- low-density a-InGaZnO4 (ρ = 5.53 g/cm³), In atom (bonded to 6 O at 2.12 to 2.29 Å), defect-free, quenched sample 1: HSE06 on r2SCAN geometries (remark: such values missed their lab check, which had only other elements; a learned potential made the glass) indium-115 quadrupolar coupling C_Q 207 MHz